At the AM05 level, AlB2-type yttrium diboride (space group P6/mmm, #191) shows an average DOS within approximately ±0.4 eV of the Fermi level of 0.353 states/eV per atom.

At the r²SCAN+D3(BJ) level, TaCoTe2 (space group P21/c, #14) (at a pressure of 4.5 GPa) shows an average DOS within approximately ±0.4 eV of the Fermi level of 0.686 states/eV per atom.

At the SCAN level, CaAs (space group P-62m, #189) (uniaxially strained by +1% along [0001]) shows an average DOS within approximately ±0.4 eV of the Fermi level of 0.084 states/eV per atom.

At the optB86b-vdW+SOC level, Au2Co2TeO6 (space group C2/m, #12) (biaxially strained by +1.5% in the (010) plane) shows an average DOS within approximately ±0.4 eV of the Fermi level of 0.556 states/eV per atom, a largest local spin magnetic moment μ_spin of 2.525 μB and a maximum on-site orbital magnetic moment (absolute value) of 0.213 μB.

According to DFT-r2SCAN, CaCePd2As2 (space group Pmma, #51) (uniaxially strained by -0.8% along [001]) has an average DOS within approximately ±0.4 eV of the Fermi level of 0.550 states/eV per atom, a spin polarization near E_F of 40.99 % and a largest local spin magnetic moment μ_spin of 0.748 μB.

According to DFT-HSE06, Mn3Pt5 (space group P2/m, #10) (biaxially strained by -0.5% in the (001) plane) has an average DOS within approximately ±0.4 eV of the Fermi level of 0.360 states/eV per atom and a largest local spin magnetic moment μ_spin of 4.290 μB.

At the DFT-PBEsol level, Sc4Rh8Zn2AlGa (space group I4/mmm) shows an average DOS within approximately ±0.4 eV of the Fermi level of 0.326 states/eV per atom.

At the rev-vdW-DF2 level, CrPt3Se8 (space group C2/m, #12) shows an average DOS within approximately ±0.4 eV of the Fermi level of 0.278 states/eV per atom, a spin polarization near E_F of 16.05 % and a largest local spin magnetic moment μ_spin of 2.752 μB.

At the DFT-HSE06 level, TiNbS4 (space group C2/m, #12) shows an average DOS within approximately ±0.4 eV of the Fermi level of 0.255 states/eV per atom.

At the DFT-r2SCAN level, Pt6CuSb (space group P4/mmm) (P4/mmm order with 33% unlike pairs) shows an average DOS within approximately ±0.4 eV of the Fermi level of 0.724 states/eV per atom and an energy difference ΔE with respect to the Fm-3m ordered configuration of -3.267 meV atom⁻¹.

According to DFT-PBEsol, Co2Ag2CuNi (space group C2/m, #12) has an average DOS within approximately ±0.4 eV of the Fermi level of 1.030 states/eV per atom, a spin polarization near E_F of -65.74 % and a largest local spin magnetic moment μ_spin of 1.783 μB.

According to DFT-PBEsol, MgAg2TeSe4 (space group Imma, #74) (biaxially strained by -0.5% in the (010) plane) has an average DOS within approximately ±0.4 eV of the Fermi level of 0.344 states/eV per atom, an elastic strain energy of 0.290 meV atom⁻¹ and an average in-plane stress (tensile positive) of -0.435 GPa.

According to HSE12s, TiCu2Zn (space group P4/mmm) (on the lattice of MnCu2Zn) has an average DOS within approximately ±0.4 eV of the Fermi level of 0.574 states/eV per atom.

At the DFT-PBEsol level, C14 TaCo2 (space group P63/mmc) shows an average DOS within approximately ±0.4 eV of the Fermi level of 1.419 states/eV per atom.

At the DFT-HSE06 level, Mn2Rh3Ge (space group P63/mmc, #194) (using the Mn2Co3Ge cell parameters) shows an average DOS within approximately ±0.4 eV of the Fermi level of 0.503 states/eV per atom, a spin polarization near E_F of -6.78 % and a largest local spin magnetic moment μ_spin of 4.321 μB.

At the DFT-r2SCAN level, Lu2NO (space group P4/mmm, #123) shows an average DOS within approximately ±0.4 eV of the Fermi level of 0.212 states/eV per atom and an energy difference ΔE with respect to the R-3m ordered configuration of 32.22 meV atom⁻¹.